Relaxed structures from a DFT study of interstitial Zn at the Ga core of the 90° Shockley partial in GaSb (F-43m)

They can include metastable forms and reference structures, such as a clean host or a free molecule. Learned potentials proposed many of the starting structures, and made any amorphous part.

The defect in the dipole's cell (Ga288Sb288Zn, charge +1, net moment 1 μB), relaxed in r2SCAN:
577
Lattice="21.2393 -21.3152 0.0118 23.7565 21.3152 -0.032 0 0 17.3492" pbc="T T T"
Sb 22.114 -18.211 0.024
Ga 24.584 -17.308 0.023
Sb 24.48 -14.655 0.014
Sb 16.971 -14.65 0.019
Ga 19.477 -13.757 0.02
Ga 26.941 -13.72 0.01
Sb 11.882 -11.116 0.025
Sb 19.441 -11.093 0.011
Sb 26.91 -11.084 -0.001
Ga 21.949 -10.21 0.007
Sb 21.981 -7.55 0.003
Ga 9.293 -6.673 0.022
Ga 16.98 -6.659 -0.002
Ga 24.489 -6.659 -0.003
Ga 31.895 -6.731 0.006
Sb 31.925 -4.096 -0.006
Sb 39.186 -4.07 -0.006
Sb 9.191 -4.007 0.03
Sb 24.607 -3.999 -0.007
Ga 4.141 -3.111 0.024
Sb 41.342 -0.469 -0.011
Ga 1.223 0.447 0.045
Ga 38.829 0.39 -0.008
Sb 38.344 3.042 0.013
Sb 22.865 3.104 -0.012
Sb 8.261 3.153 -0.005
Sb 15.573 3.311 -0.004
Ga 25.393 4.006 -0.011
Ga 40.834 4.003 0.003
Ga 18.063 4.097 -0.003
Sb 33.101 6.587 0.017
Sb 18.089 6.72 -0.001
Sb 25.506 6.662 -0.007
Ga 28.03 7.535 -0.002
Ga 35.633 7.501 0.002
Ga 20.575 7.587 -0.009
Sb 20.583 10.228 -0.003
Sb 28.062 10.199 -0.003
Ga 15.615 11.063 0.018
Ga 23.071 11.115 -0.01
Ga 30.58 11.073 0.012
Sb 30.543 13.743 -0.001
Sb 23.024 13.767 -0.01
Ga 18.044 14.606 -0.011
Ga 25.515 14.652 -0.01
Sb 25.405 17.308 -0.014
Ga 20.389 18.188 -0.009
Ga 34.405 -3.277 0.136
Sb 3.766 -0.455 0.111
Ga 8.458 0.494 0.09
Ga 33.083 3.892 0.056
Sb 15.579 13.694 0.054
Ga 15.018 0.753 0.231
Sb 34.872 -0.715 0.543
Ga 12.443 0.635 1.505
Sb 13.229 -3.916 2.031
Sb 30.629 -11.093 2.144
Ga 13.167 -6.606 2.105
Ga 15.836 -3.066 2.123
Sb 37.506 -0.571 2.061
Sb 31.077 -0.506 2.111
Sb 23.725 -0.448 2.143
Ga 26.281 0.452 2.089
Sb 26.644 3.098 2.145
Sb 11.882 3.19 2.065
Ga 7.015 4.072 2.148
Ga 14.316 4.157 2.141
Ga 9.412 7.6 2.11
Sb 18.383 -18.203 2.192
Ga 20.867 -17.298 2.194
Sb 20.749 -14.645 2.184
Sb 28.186 -14.611 2.162
Ga 15.656 -13.81 2.189
Ga 23.238 -13.757 2.18
Sb 15.652 -11.119 2.177
Sb 23.197 -11.103 2.172
Ga 33.128 -10.274 2.158
Ga 10.621 -10.193 2.198
Ga 18.173 -10.216 2.183
Ga 25.684 -10.205 2.172
Sb 33.114 -7.654 2.156
Sb 25.709 -7.555 2.166
Sb 10.626 -7.495 2.188
Sb 18.211 -7.54 2.183
Ga 20.739 -6.663 2.173
Ga 28.204 -6.681 2.154
Sb 5.447 -3.98 2.201
Sb 20.863 -3.998 2.176
Sb 28.296 -4.027 2.154
Ga 30.79 -3.163 2.168
Ga 37.996 -3.164 2.17
Ga 23.392 -3.098 2.16
Ga 7.952 -3.041 2.239
Sb 16.327 -0.422 2.196
Ga 18.854 0.467 2.153
Ga 42.518 0.459 2.158
Sb 4.59 3.099 2.179
Sb 19.165 3.114 2.17
Ga 36.952 3.833 2.182
Ga 21.668 4.009 2.162
Ga 29.218 3.954 2.152
Sb 36.889 6.547 2.165
Sb 29.3 6.63 2.158
Sb 21.772 6.663 2.161
Sb 14.357 6.766 2.17
Ga 31.847 7.485 2.2
Ga 16.856 7.573 2.171
Ga 24.273 7.562 2.161
Sb 16.857 10.203 2.181
Sb 24.308 10.22 2.162
Sb 31.867 10.181 2.179
Ga 19.334 11.1 2.165
Ga 26.813 11.109 2.163
Sb 19.287 13.744 2.164
Sb 26.784 13.772 2.163
Ga 21.763 14.639 2.159
Ga 29.292 14.668 2.171
Sb 21.65 17.287 2.152
Ga 24.117 18.19 2.153
Sb 23.781 20.848 2.168
Ga 35.584 -6.783 2.256
Sb 35.567 -4.159 2.32
Ga 5.064 0.456 2.264
Sb 34.301 2.98 2.267
Sb 7.658 -0.373 2.437
Ga 33.545 0.408 2.519
Sb 12.71 -0.439 3.957
Ga 12.05 -3.041 4.24
Ga 29.87 0.432 4.243
Ga 38.782 0.439 4.203
Sb 24.479 -14.656 4.35
Ga 26.952 -13.76 4.346
Sb 19.448 -11.1 4.345
Sb 26.905 -11.118 4.337
Ga 14.394 -10.182 4.336
Ga 21.954 -10.216 4.342
Ga 29.386 -10.249 4.32
Sb 21.986 -7.558 4.336
Sb 29.382 -7.621 4.324
Sb 14.411 -7.487 4.313
Ga 31.88 -6.842 4.322
Ga 24.488 -6.66 4.333
Ga 16.951 -6.61 4.342
Sb 31.885 -4.229 4.313
Sb 39.214 -4.05 4.34
Sb 24.604 -4.005 4.325
Sb 17.039 -3.928 4.349
Ga 19.616 -3.084 4.335
Ga 27.111 -3.117 4.321
Sb 27.38 -0.464 4.3
Sb 41.327 -0.466 4.314
Ga 1.244 0.455 4.342
Ga 22.511 0.458 4.33
Sb 30.442 3.048 4.347
Sb 15.454 3.126 4.288
Sb 22.876 3.104 4.326
Sb 38.341 3.078 4.342
Sb 8.202 3.229 4.338
Ga 17.948 4.002 4.333
Ga 25.407 4.003 4.315
Ga 40.846 4.001 4.324
Ga 10.657 4.13 4.277
Sb 18.046 6.651 4.335
Sb 25.521 6.667 4.322
Sb 10.661 6.752 4.26
Ga 20.536 7.544 4.328
Ga 35.633 7.489 4.338
Ga 13.135 7.615 4.338
Ga 28.046 7.553 4.321
Sb 13.125 10.233 4.335
Sb 20.563 10.193 4.327
Sb 28.089 10.226 4.326
Ga 23.052 11.094 4.331
Ga 30.612 11.127 4.336
Sb 23.01 13.748 4.329
Sb 30.614 13.817 4.331
Ga 18.054 14.621 4.338
Ga 25.5 14.636 4.329
Sb 25.383 17.291 4.324
Ga 20.421 18.197 4.324
Sb 22.125 -18.207 4.361
Ga 24.595 -17.304 4.363
Sb 16.978 -14.655 4.352
Ga 19.484 -13.761 4.352
Sb 11.882 -11.125 4.36
Ga 9.379 -6.527 4.364
Sb 9.392 -3.812 4.369
Ga 4.108 -3.125 4.359
Sb 3.753 -0.465 4.366
Sb 19.945 -0.434 4.381
Ga 15.177 0.47 4.395
Ga 33.071 3.87 4.442
Sb 33.098 6.571 4.397
Ga 15.624 11.052 4.356
Sb 15.603 13.676 4.385
Ga 34.304 -3.292 4.491
Ga 8.782 0.664 4.698
Sb 33.844 -0.698 4.985
Ga 11.056 0.655 5.707
Sb 31.19 -0.664 6.245
Sb 37.721 -0.489 6.421
Sb 11.835 3.132 6.386
Sb 18.373 -18.208 6.532
Ga 20.863 -17.307 6.533
Sb 20.744 -14.65 6.526
Sb 28.189 -14.611 6.527
Ga 15.706 -13.753 6.517
Ga 23.237 -13.766 6.523
Sb 15.675 -11.081 6.502
Sb 23.191 -11.11 6.514
Sb 30.635 -11.099 6.486
Ga 10.623 -10.187 6.525
Ga 18.192 -10.196 6.507
Ga 25.68 -10.218 6.505
Ga 33.121 -10.242 6.514
Sb 25.699 -7.57 6.503
Sb 33.113 -7.619 6.517
Sb 10.63 -7.488 6.528
Sb 18.223 -7.53 6.497
Ga 20.748 -6.657 6.499
Ga 28.195 -6.713 6.498
Ga 13.163 -6.576 6.499
Sb 28.262 -4.069 6.494
Sb 5.422 -4.015 6.516
Sb 20.87 -3.998 6.491
Sb 13.215 -3.881 6.494
Ga 30.752 -3.258 6.459
Ga 37.975 -3.153 6.497
Ga 7.911 -3.06 6.52
Ga 23.398 -3.099 6.492
Ga 15.806 -3.015 6.548
Sb 23.725 -0.451 6.491
Ga 26.239 0.473 6.476
Ga 42.558 0.459 6.468
Sb 4.591 3.111 6.521
Sb 19.138 3.095 6.501
Sb 26.623 3.114 6.493
Ga 14.312 4.026 6.471
Ga 21.65 3.995 6.49
Ga 29.179 3.996 6.484
Ga 37.052 3.981 6.526
Ga 7.031 4.072 6.532
Sb 36.954 6.649 6.509
Sb 14.339 6.668 6.482
Sb 21.764 6.654 6.495
Sb 29.285 6.66 6.498
Ga 16.827 7.54 6.503
Ga 24.27 7.546 6.491
Ga 31.825 7.527 6.531
Ga 9.425 7.583 6.45
Sb 16.847 10.178 6.52
Sb 24.303 10.205 6.496
Sb 31.861 10.21 6.512
Ga 19.33 11.072 6.496
Ga 26.809 11.089 6.496
Sb 19.298 13.716 6.491
Sb 26.773 13.751 6.495
Ga 21.767 14.64 6.5
Ga 29.277 14.641 6.495
Sb 21.663 17.294 6.495
Ga 24.133 18.2 6.499
Sb 23.847 20.865 6.504
Ga 35.601 -6.789 6.561
Sb 35.576 -4.162 6.611
Sb 7.332 -0.442 6.615
Ga 4.852 0.451 6.568
Ga 18.685 0.457 6.567
Sb 34.532 3.046 6.613
Sb 16.084 -0.356 6.727
Ga 35.278 0.473 6.876
Sb 11.065 -0.431 8.204
Ga 30.123 0.44 8.51
Sb 14.442 -7.524 8.646
Sb 39.208 -4.094 8.647
Ga 11.701 -3.025 8.558
Sb 27.534 -0.46 8.575
Sb 41.396 -0.467 8.645
Ga 38.906 0.422 8.571
Ga 22.527 0.46 8.648
Sb 30.479 3.081 8.622
Ga 10.68 4.095 8.557
Sb 10.656 6.715 8.611
Ga 13.137 7.569 8.643
Sb 13.129 10.192 8.65
Sb 22.128 -18.208 8.706
Ga 24.6 -17.306 8.7
Sb 24.492 -14.652 8.692
Sb 16.975 -14.644 8.693
Ga 19.481 -13.75 8.692
Ga 26.957 -13.719 8.685
Sb 11.881 -11.106 8.7
Sb 19.441 -11.086 8.684
Sb 26.923 -11.079 8.677
Ga 14.403 -10.205 8.673
Ga 21.95 -10.205 8.68
Ga 29.417 -10.221 8.662
Sb 29.431 -7.574 8.668
Sb 21.98 -7.545 8.675
Ga 16.978 -6.651 8.673
Ga 24.488 -6.655 8.67
Ga 31.92 -6.699 8.678
Ga 9.298 -6.64 8.695
Sb 31.968 -4.051 8.67
Sb 9.206 -3.974 8.697
Sb 17.1 -3.988 8.663
Sb 24.606 -3.996 8.664
Ga 4.145 -3.113 8.702
Ga 19.652 -3.108 8.667
Ga 27.118 -3.1 8.654
Sb 20.012 -0.462 8.66
Ga 8.6 0.43 8.748
Ga 1.255 0.452 8.741
Sb 8.272 3.104 8.663
Sb 22.863 3.106 8.663
Sb 38.355 3.053 8.685
Sb 15.533 3.236 8.668
Ga 33.085 3.896 8.721
Ga 25.391 4.008 8.662
Ga 40.848 4.011 8.675
Ga 18.012 4.066 8.667
Sb 33.102 6.592 8.687
Sb 18.075 6.696 8.67
Sb 25.506 6.664 8.666
Ga 28.03 7.539 8.671
Ga 35.63 7.513 8.671
Ga 20.561 7.575 8.665
Sb 20.577 10.219 8.67
Sb 28.065 10.203 8.671
Ga 15.614 11.056 8.687
Ga 23.067 11.107 8.666
Ga 30.582 11.084 8.684
Sb 15.585 13.688 8.723
Sb 23.024 13.76 8.668
Sb 30.552 13.754 8.672
Ga 18.056 14.584 8.654
Ga 25.516 14.649 8.667
Sb 25.409 17.305 8.667
Ga 20.406 18.183 8.661
Ga 34.472 -3.263 8.827
Sb 3.788 -0.456 8.791
Ga 14.959 0.679 8.995
Sb 34.996 -0.683 9.309
Ga 12.671 0.647 9.988
Sb 37.609 -0.655 10.606
Sb 13.224 -3.867 10.68
Sb 11.916 3.139 10.669
Sb 28.197 -14.627 10.839
Sb 15.651 -11.115 10.85
Sb 23.198 -11.099 10.845
Sb 30.637 -11.121 10.828
Ga 33.127 -10.279 10.824
Ga 25.686 -10.201 10.844
Sb 33.112 -7.658 10.827
Sb 25.712 -7.551 10.837
Ga 20.737 -6.662 10.847
Ga 28.208 -6.675 10.828
Ga 13.168 -6.561 10.775
Sb 20.863 -3.998 10.847
Sb 28.301 -4.02 10.823
Ga 38.004 -3.267 10.835
Ga 30.796 -3.154 10.84
Ga 23.392 -3.096 10.831
Ga 15.853 -3.049 10.81
Sb 31.087 -0.497 10.764
Sb 23.735 -0.447 10.809
Ga 26.287 0.456 10.756
Ga 42.507 0.464 10.837
Sb 19.163 3.11 10.836
Sb 26.646 3.102 10.816
Ga 36.936 3.846 10.841
Ga 21.661 4.01 10.834
Ga 29.22 3.955 10.824
Ga 7.036 4.052 10.797
Ga 14.312 4.166 10.797
Sb 29.302 6.632 10.83
Sb 36.885 6.557 10.833
Sb 21.772 6.664 10.834
Sb 14.365 6.77 10.833
Ga 9.432 7.561 10.792
Ga 16.861 7.576 10.838
Ga 24.273 7.562 10.835
Sb 24.308 10.219 10.838
Sb 31.869 10.19 10.849
Ga 19.337 11.099 10.84
Ga 26.814 11.108 10.838
Sb 19.289 13.742 10.841
Sb 26.786 13.77 10.839
Ga 21.764 14.638 10.836
Ga 29.293 14.667 10.845
Sb 21.649 17.288 10.832
Ga 24.117 18.19 10.83
Sb 23.773 20.849 10.846
Sb 18.388 -18.199 10.866
Ga 20.874 -17.294 10.868
Sb 20.75 -14.641 10.858
Ga 15.656 -13.806 10.86
Ga 23.24 -13.754 10.852
Ga 10.623 -10.176 10.871
Ga 18.172 -10.213 10.856
Sb 10.632 -7.476 10.858
Sb 18.209 -7.538 10.858
Ga 35.59 -6.816 10.931
Sb 5.45 -3.983 10.878
Ga 7.956 -3.049 10.91
Sb 16.422 -0.432 10.889
Ga 5.075 0.454 10.941
Ga 18.913 0.457 10.857
Sb 34.288 2.997 10.944
Sb 4.602 3.096 10.862
Ga 31.847 7.494 10.869
Sb 16.86 10.203 10.851
Sb 35.562 -4.191 11.015
Sb 7.666 -0.384 11.075
Ga 33.547 0.425 11.211
Sb 12.682 -0.393 12.541
Ga 10.689 4.044 12.844
Ga 12.061 -2.993 12.902
Sb 41.22 -0.468 12.942
Ga 29.886 0.426 12.916
Ga 38.638 0.435 12.916
Sb 15.457 3.12 12.942
Sb 22.124 -18.207 13.036
Ga 24.595 -17.301 13.033
Sb 16.968 -14.66 13.024
Sb 24.476 -14.655 13.022
Ga 19.476 -13.766 13.024
Ga 26.95 -13.762 13.011
Sb 11.882 -11.121 13.03
Sb 19.444 -11.104 13.018
Sb 26.904 -11.12 13.007
Ga 29.388 -10.257 12.991
Ga 14.392 -10.175 13.008
Ga 21.95 -10.218 13.014
Sb 21.985 -7.559 13.008
Sb 29.379 -7.627 12.996
Sb 14.411 -7.477 12.977
Ga 31.878 -6.848 12.996
Ga 24.487 -6.66 13.004
Ga 16.955 -6.616 13.025
Ga 9.383 -6.524 13.037
Sb 31.876 -4.234 12.985
Sb 39.202 -4.063 13.041
Sb 24.604 -4.004 12.995
Sb 17.048 -3.939 13.027
Sb 9.405 -3.807 13.039
Ga 4.107 -3.128 13.032
Ga 19.626 -3.09 13.014
Ga 27.11 -3.111 12.988
Sb 3.738 -0.469 13.031
Sb 27.388 -0.459 12.967
Ga 1.226 0.454 13.021
Ga 15.172 0.451 13.025
Ga 22.559 0.46 13.014
Sb 30.441 3.048 13.021
Sb 22.884 3.109 12.996
Sb 38.315 3.085 13
Sb 8.208 3.227 13.027
Ga 17.948 4.004 12.995
Ga 25.412 4.005 12.989
Ga 40.837 3.994 12.993
Sb 10.685 6.688 12.952
Sb 18.05 6.654 13.004
Sb 25.525 6.668 12.996
Ga 20.54 7.546 13.001
Ga 35.631 7.492 13.012
Ga 13.14 7.616 12.994
Ga 28.05 7.553 12.995
Sb 13.119 10.232 13.004
Sb 20.564 10.197 13.005
Sb 28.092 10.226 13
Ga 15.624 11.039 13.028
Ga 23.052 11.095 13.006
Ga 30.615 11.128 13.01
Sb 23.008 13.75 13.007
Sb 30.618 13.818 13.005
Ga 18.05 14.607 13.019
Ga 25.499 14.636 13.003
Sb 25.38 17.291 13.002
Ga 20.4 18.197 12.995
Sb 20.012 -0.444 13.063
Ga 33.061 3.89 13.12
Sb 33.093 6.584 13.068
Sb 15.6 13.66 13.066
Ga 34.292 -3.296 13.175
Ga 8.659 0.656 13.368
Sb 33.797 -0.702 13.643
Ga 10.99 0.607 14.321
Sb 31.172 -0.681 14.936
Sb 13.221 -3.883 15.147
Ga 30.735 -3.277 15.135
Ga 42.461 0.446 15.134
Sb 11.891 3.18 15.106
Ga 14.392 4.108 15.124
Ga 9.428 7.566 15.117
Sb 18.355 -18.211 15.201
Ga 20.85 -17.313 15.202
Sb 20.734 -14.656 15.198
Sb 28.182 -14.599 15.198
Ga 15.702 -13.756 15.193
Ga 23.227 -13.769 15.194
Sb 15.674 -11.084 15.172
Sb 23.185 -11.114 15.187
Sb 30.635 -11.114 15.155
Ga 10.625 -10.193 15.2
Ga 18.192 -10.204 15.184
Ga 25.673 -10.222 15.174
Ga 33.118 -10.249 15.187
Sb 25.692 -7.574 15.174
Sb 33.104 -7.629 15.193
Sb 10.632 -7.493 15.2
Sb 18.228 -7.539 15.174
Ga 35.591 -6.8 15.237
Ga 20.752 -6.662 15.176
Ga 28.186 -6.716 15.166
Ga 13.168 -6.584 15.169
Sb 28.246 -4.072 15.163
Sb 5.418 -4.021 15.191
Sb 20.878 -4.004 15.168
Ga 37.942 -3.153 15.19
Ga 7.916 -3.092 15.188
Ga 23.406 -3.102 15.168
Ga 15.813 -3.025 15.223
Sb 23.749 -0.454 15.178
Sb 37.638 -0.493 15.154
Ga 4.814 0.455 15.234
Ga 18.746 0.476 15.22
Ga 26.261 0.47 15.158
Sb 4.587 3.115 15.193
Sb 19.151 3.113 15.167
Sb 26.626 3.113 15.169
Ga 21.665 4.002 15.161
Ga 29.18 3.994 15.161
Ga 37.039 3.974 15.208
Ga 7.021 4.09 15.208
Sb 36.951 6.644 15.18
Sb 14.359 6.73 15.154
Sb 21.77 6.659 15.169
Sb 29.286 6.658 15.174
Ga 24.275 7.548 15.165
Ga 31.825 7.528 15.21
Ga 16.857 7.563 15.175
Sb 16.856 10.195 15.199
Sb 24.305 10.207 15.17
Sb 31.861 10.21 15.188
Ga 19.337 11.086 15.174
Ga 26.812 11.088 15.17
Sb 19.294 13.728 15.179
Sb 26.772 13.749 15.169
Ga 29.277 14.633 15.167
Ga 21.762 14.651 15.173
Sb 21.649 17.305 15.171
Ga 24.12 18.205 15.17
Sb 23.783 20.865 15.159
Sb 35.551 -4.177 15.293
Sb 7.288 -0.472 15.303
Sb 16.141 -0.356 15.338
Sb 34.514 3.061 15.281
Ga 35.17 0.476 15.547
Zn 12.938 0.953 16.248
Sb 10.892 -0.582 16.954
Ga 30.129 0.438 17.203
Ga 14.404 -10.216 17.347
Ga 29.402 -10.228 17.323
Sb 29.409 -7.589 17.335
Sb 14.444 -7.535 17.316
Sb 17.105 -3.992 17.337
Ga 11.723 -3.157 17.254
Ga 19.658 -3.111 17.341
Ga 27.12 -3.104 17.334
Sb 20.009 -0.462 17.336
Sb 27.542 -0.464 17.263
Ga 22.529 0.459 17.326
Sb 30.478 3.08 17.302
Ga 10.685 4.116 17.281
Sb 10.655 6.735 17.293
Ga 13.141 7.58 17.329
Sb 13.128 10.2 17.33
